When Au_In in zinc blende indium arsenide (neutral, 2 unpaired electrons) is calculated with GGA-PBEsol (remark: from a small supercell, whose images affect the defect strongly; the host's gap nearly or wholly closes in this functional), the Au self-force constant along the softest principal axis is 5.4 eV/Å², the on-site force constant of Au along the intermediate principal axis is 5.4 eV/Å² and the on-site spring constant k_max of gold in the direction of greatest stiffness is 6.5 eV/Å².